{"formula": "V4Li2Na2SeS7", "sg": "Cm, No. 8", "xc": "HSE06 hybrid DFT", "ρ [g/cm^3]": 3.833, "mean nearest-neighbor separation [Å]": 2.434, "unit-cell edge length a [Å]": 27.34, "b-axis length [Å]": 3.256, "c lattice constant [Å]": 5.639, "interaxial angle β in the conventional cell [degrees]": 101.8}
{"formula": "Lu2AgLiTe4", "sg": "P2/m, No. 10", "xc": "HSE06 hybrid DFT", "ρ [g/cm^3]": 7.223, "mean nearest-neighbor separation [Å]": 3.029, "average nearest-neighbor distance around Li (CN = 6) [Å]": 3.027, "average nearest-neighbor distance around Ag (CN = 6) [Å]": 3.047}
{"formula": "La2Ni4Sb2CN", "sg": "C2/m", "xc": "r2SCAN meta-GGA", "ρ [g/cm^3]": 7.822, "mean nearest-neighbor separation [Å]": 2.134, "unit-cell edge length a [Å]": 12.03, "b-axis length [Å]": 3.961, "c lattice constant [Å]": 6.973, "interaxial angle β in the conventional cell [degrees]": 90.80}
{"formula": "Sn4Ge4SeS3Te4", "sg": "Cm, No. 8", "xc": "r2SCAN+rVV10", "ρ [g/cm^3]": 5.610, "mean nearest-neighbor separation [Å]": 2.652, "unit-cell edge length a [Å]": 9.397, "b-axis length [Å]": 8.095, "c lattice constant [Å]": 12.19, "interaxial angle β in the conventional cell [degrees]": 112.1}